First-principles data

formula & space group & case & theory & remark & mean electron effective mass [electron masses] & measured \\
\hline
monoclinic tin tungsten oxide (SnWO$_{5}$) & Pm & +0.8% (001) biaxial strain & PBE & doubtful & 0.58 & - \\
rhombohedral indium silver oxide (InAg$_{7}$O$_{4}$) & R-3m & - & PBE & - & 0.29 & - \\
monoclinic magnesium cadmium zinc telluride (MgCd$_{2}$ZnTe$_{4}$) & Cm & -0.5% uniaxial deformation along [001] & PBE & - & 0.09 & - \\
rhombohedral SnSi$_{4}$C$_{5}$ & R3m & -1.5% uniaxial deformation along [11-20] & GFN1-xTB (tight binding) & doubtful & 0.66 & - \\
CdZn4S5 & I-4m2 & - & PBE & - & 0.16 & - \\
CaCdF4 & R-3m & +0.75% biaxial strain in the (10-10) plane & GLLB-SC & - & 0.71 & - \\
monoclinic BaB$_{2}$S$_{4}$ & Cc & - & PBEsol & - & 1.15 & - \\
Mg$_{2}$Br$_{3}$Cl & - & nanosheet & PBEsol & - & 0.36 & - \\
monoclinic hafnium zirconium oxide (Hf$_{3}$ZrO$_{8}$) & C2/m & - & PBE & - & 0.79 & - \\
tetragonal barium calcium hafnium oxide (BaCaHf$_{2}$O$_{6}$) & P4/mmm & - & PBEsol & - & 0.47 & - \\
rhombohedral Sb$_{2}$Te$_{2}$S & R3m & - & PBE+D3(BJ) & - & 0.15 & - \\
tetragonal hafnium zirconium oxide (HfZr$_{3}$O$_{8}$) & P-4m2 & +2.4% uniaxial deformation along [110] & PBEsol & - & 0.79 & - \\
monoclinic aluminum tantalum niobium oxide (Al$_{2}$TaNbO$_{8}$) & Cm & - & PBE & - & 1.53 & - \\
alpha-trisilicon tetranitride & - & -1.5% (0001) biaxial strain & PBE & - & 0.71 & Si3N4 (amorphous): electron mass = 0.5 m_e (film, approximate value) \\
rhombohedral barium titanium oxide & - & -0.8% (10-10) biaxial strain & PBE & - & 1.13 & unstrained BaTiO3 (P4mm): electron mass = 6.5 m_e \\
trigonal magnesium zinc oxide (MgZnO$_{2}$) & P3m1 & -2% (10-10) biaxial strain & PBE+D3 & - & 0.25 & - \\
trigonal lithium gold chloride (LiAuCl$_{2}$) & P3m1 & - & WC+SOC & - & 0.34 & - \\
delafossite AgTaN$_{2}$ & - & +2% equibiaxial strain in (0001), other strain components zero & mBJ & - & 0.49 & - \\
rhombohedral BiLi$_{6}$O$_{6}$Rb & R$\bar{3}$m & lattice fixed to that of KLi$_{6}$BiO$_{6}$ & PBE & - & 0.48 & - \\
trigonal K$_{3}$NaS$_{2}$O$_{8}$ & P-3m1 & +1.2% (10-10) biaxial strain & rSCAN & - & 0.51 & - \\
tetragonal indium orthovanadate & I4$_{1}$/a & - & PBE+U & - & 1.11 & - \\
trigonal Sn$_{2}$S$_{3}$Se & P3m1 & -3.6% (0001) biaxial strain & PBEsol+D3 & doubtful: the gap is so narrow that the bands may be inverted & 0.30 & - \\
CdZn2Te3 & P3m1 & -2% uniaxial strain along [1-100] & PBE & - & 0.07 & - \\
orthorhombic lanthanum tantalum oxide (La$_{3}$TaO$_{7}$) & Cmmm & -1% (001) biaxial strain & PBE & doubtful & 0.92 & - \\